At the MACE-MPA-0 (machine-learned potential) level, cubic AlNbO6Sr2 (Fm-3m, no. 225) (-1% isotropic strain within the (001) plane) shows an average volume per atom of 12.1 A^3/atom.
According to TASK, RuCo2Ag (P3m1) has a mean density of states in a window of roughly ±0.2 eV centred on EF of 0.850 states/eV per atom, an avg. Fermi velocity vF of 3.473 10⁵ m/s, a spin polarization around the Fermi energy of -24.78 % and a maximum atom-resolved spin moment of 1.968 μ_B.
According to r²SCAN, trigonal BiCoIn2Sn (P3m1, no. 156) has a lowest zone-center optical phonon frequency (negative if imaginary) of 51.66 cm⁻¹.
According to r²SCAN, tetragonal As2Ru2Sr (I4/mmm, no. 139) has an electrical resistivity at 300 K of 35.3 uOhm cm.
According to WC, monoclinic N2TiZr (C2/m, no. 12) has a calculated energy band gap of 0.00 eV.
According to TPSS, Mg4As2O (I4/mmm) has an average volume per atom of 16.8 A^3/atom.
According to LDA, tetragonal LiRbSe2Zn (I-4m2, no. 119) has an average electron effective mass of 0.17 m₀.
According to PBEsol, TiMoN2 (Pnnm) has a bulk modulus B of 336 GPa.
According to HISS, ThSi2-type Si2Y (+1% isotropic strain within the (001) plane) has a mean density of states in a window of roughly ±0.2 eV centred on EF of 0.317 states/eV per atom.
At the LDA level, orthorhombic Ba2Cd3Ge4Zn (C222, no. 21) (in the unit cell of Ba2MgCd3Ge4) (remark: doubtful) shows a mean density of states in a window of roughly ±0.2 eV centred on EF of 0.320 states/eV per atom.
At the r²SCAN level, FeIr5 (Cmmm) (-1.2% uniaxial strain along [100]) shows a largest Fe–ligand distance in the first coordination shell of 2.695 Å and a mean transverse strain ε_trans of 0.398 %.
According to DSH, c-AsB (+1% uniaxial strain parallel to [001]) has a calculated energy band gap of 1.80 eV. In the lab, unstrained AsB (zincblende, F-43m) shows a band gap of 1.82 eV.